Simulation summary

[PBEsol on r²SCAN+rVV10 geometries] perovskite (BaTiO3)_8 containing 4 Ba-site Na and 4 Ti-site Nb, disorder modeled by one SQS, zero external stress, Cc space group, a ≤ b ≤ c in pseudocubic notation (remark: not checked against measurements): average a-axis dynamical effective charge of barium = 2.70 e, bb component of the Born effective charge tensor averaged over Ba sites = 2.68 e, mean Z*cc(Ba) = 2.68 e, average a-axis dynamical effective charge of sodium = 1.16 e, bb component of the Born effective charge tensor averaged over Na sites = 1.20 e, mean Z*cc(Na) = 1.20 e
[PBEsol on r²SCAN+rVV10 geometries] Ba5Zr4O13 (Ruddlesden-Popper), stress-free, space group Ccce, the ideal Ruddlesden-Popper cell's axes a ≤ b (remark: not checked against measurements; its symmetry isn't settled): average a-axis dynamical effective charge of barium = 2.67 e, bb component of the Born effective charge tensor averaged over Ba sites = 2.67 e, mean Z*cc(Ba) = 2.86 e, average a-axis dynamical effective charge of zirconium = 6.04 e, bb component of the Born effective charge tensor averaged over Zr sites = 6.04 e, mean Z*cc(Zr) = 5.79 e